DFT results

RhTe₆Br₃ (R3̄c, no. 167), substitutional Se on the Br site (Se_Br), 1 out of 12 by PBEsol (remark: doubtful: it includes the strain energy of another functional's geometry) => energy of substitution 1.60 eV
Ni₂Cu₄Al₉ (P3̄m1, no. 164), substitutional Ag on the Ni site (Ag_Ni), 1 out of 6 by PBEsol => energy of substitution 2.01 eV
HfCoNi₄ (F4̄3m, no. 216), substitutional Au on the Ni site (Au_Ni), 1 out of 16 by HSE06 (remark: doubtful: it includes the strain energy of another functional's geometry) => energy of substitution 0.47 eV
B11 TiAu (P4/nmm), Co substituting for Ti, 1 in 16 by PBEsol => energy of substitution 1.56 eV
TaMoS₃Te (P2/m, no. 10), substitutional In on the Mo site (In_Mo), 1 out of 4 by PET-MAD-S 1.6 (machine-learned potential) (remark: doubtful: it includes the strain energy of another functional's geometry) => energy of substitution 2.89 eV
Z-phase NbCrN, substitutional B on the N site (B_N), 1 out of 8 by PET-OMAD-S (machine-learned potential) => energy of substitution 2.25 eV
CuIn₂AsSe₂ (I4̄m2, no. 119), substitutional Br on the Se site (Br_Se), 1 out of 10 by PBEsol => energy of substitution 0.54 eV
SnHg₃Se₄ (I4̄2m, no. 121), substitutional In on the Hg site (In_Hg) (site 2 of 2), 1 out of 12 by HSE06 => energy of substitution 0.01 eV
Ga5Al2Sb7 (P1), Pb substituting for Ga (site 1 of 3), 1 in 10 by r2SCAN+SOC (remark: doubtful: it includes the strain energy of another functional's geometry) => energy of substitution 1.33 eV
YCu₄Ga₆ (P6̄m2, no. 187), substitutional Cd on the Ga site (Cd_Ga) (12-fold site), 1 out of 18 by LDA (remark: doubtful: it includes the strain energy of another functional's geometry) => energy of substitution 0.32 eV
TaFe (Pm3̄m, no. 221), substitutional vanadium on the Ta site, 1 out of 16 by r2SCAN (remark: doubtful) => energy of substitution 0.24 eV
Cd₂In₃AlO₈ (R3̄m, no. 166), substitutional Pb on the In site (Pb_In), 1 out of 6 by PET-OMat-S (machine-learned potential) => energy of substitution 2.30 eV
La₂ScPd₄Sb₃ (C222, no. 21), substitutional Y on the La site (Y_La), 1 out of 6 by rev-vdW-DF2 (remark: doubtful: it includes the strain energy of another functional's geometry) => energy of substitution 0.47 eV
baddeleyite-type TiO2 (P21/c), Y substituting for Ti, 1 in 8 by HSE06 (remark: doubtful: this method may have relaxed the cell to another structure than the given one) => energy of substitution 2.20 eV
AgSe₂NbO₇ (Cmcm, no. 63), substitutional Sb on the Se site (Sb_Se), 1 out of 8 by HSE06+D3(BJ) (remark: doubtful: it includes the strain energy of another functional's geometry) => energy of substitution -0.20 eV
Mg₂AuAg (P4/mmm, no. 123), substitutional Cu on the Mg site (Cu_Mg), 1 out of 16 by r2SCAN => energy of substitution 0.93 eV
karrooite (MgTi2O5) (Cmcm), Ta substituting for Ti, 1 in 12 by r2SCAN => energy of substitution 1.10 eV
MoRu₄Ni₃ (Pmm2, no. 25), substitutional Mn on the Ru site (Mn_Ru) (next to 4 Mo, 4 Ni and 4 Ru), 1 out of 16 by PET-OMat-S (machine-learned potential) => energy of substitution -0.10 eV
Mg₂SnZnO₄ (Pm, no. 6), substitutional Bi on the Sn site (Bi_Sn), 1 out of 4 by r2SCAN+D3(BJ)-ATM => energy of substitution 1.54 eV
CdSiN₂ (Pna2₁, no. 33), substitutional O on the N site (O_N) (site 2 of 2), 1 out of 16 by vdW-DF2 (remark: doubtful: it includes the strain energy of another functional's geometry) => energy of substitution -1.51 eV
MnIr3 (P-6m2), Cu substituting for Mn, 1 in 9 by HSE06 => energy of substitution -0.40 eV
CuAlSSe (I2₁2₁2₁, no. 24), substitutional Ge on the Al site (Ge_Al), 1 out of 8 by PET-OMAD-S (machine-learned potential) => energy of substitution 2.24 eV
Nb3WSi2C6 (P3m1), Ga substituting for Si (site 1 of 2), 1 in 6 by r2SCAN => energy of substitution 0.35 eV
ordered PbS₀.₅Se₀.₅ (P4mm, no. 99), substitutional N on the S site (N_S), 1 out of 8 by HSE06 (remark: doubtful: it includes the strain energy of another functional's geometry) => energy of substitution 4.15 eV
Zr₅Sn₃P (P6₃/mcm, no. 193), substitutional As on the P site (As_P), 1 out of 4 by SG4 (remark: doubtful: it includes the strain energy of another functional's geometry) => energy of substitution 0.69 eV
Nb₂PtPd₉ (P4/mmm, no. 123), substitutional Au on the Pd site (Au_Pd) (site 3 of 4), 1 out of 18 by PET-OMAD-S (machine-learned potential) => energy of substitution 0.69 eV
molybdenum diphosphide (Cmc2₁, no. 36), substitutional F on the P site (F_P) (5-fold site), 1 out of 24 by PBEsol => energy of substitution 1.20 eV
Pb2SnS2Se (P1), Cl substituting for Se (next to 3 Pb and 3 Sn), 1 in 6 by PBEsol (remark: doubtful) => energy of substitution -0.32 eV
4H-silver (P6₃/mmc, no. 194), substitutional Cu (Cu_Ag) (site 2 of 2), 1 out of 36 by PET-OMat-S (machine-learned potential) => energy of substitution 0.36 eV
RhNi₃Al₄ (P4/mmm, no. 123), substitutional Mn on the Ni site (Mn_Ni) (site 1 of 2), 1 out of 12 by r2SCAN+rVV10 => energy of substitution 1.13 eV
PtCuZn₃Sn₂ (P6₃/mmc, no. 194), substitutional Pb on the Sn site (Pb_Sn), 1 out of 12 by r2SCAN => energy of substitution 0.54 eV
In₃AlAsSb₃ (Amm2, no. 38), substitutional Zn on the Al site (Zn_Al), 1 out of 4 by HSE06 => energy of substitution 0.86 eV